{"compound": "CsK5O2I2", "space_group": "Cmmm", "method": "r²SCAN+rVV10", "distance to the next valence band [eV]": 0.18}
{"compound": "Cs2CaMgAs2", "space_group": "P-4m2", "method": "r²SCAN+rVV10", "distance to the next valence band [eV]": 0.00}